formula, symmetry, system, theory, formation enthalpy [eV]
CaCu2Bi2O4Se2, "I4/mmm, tetragonal", "neutral Bi-on-Cu antisite (Bi_Cu), 33-atom cell, from the pure elements", r²SCAN+D3(BJ), 1.01
V2FeGa, "Ama2, orthorhombic", "neutral vanadium-on-Fe antisite, 32-atom cell, from the pure elements", PBEsol, 0.24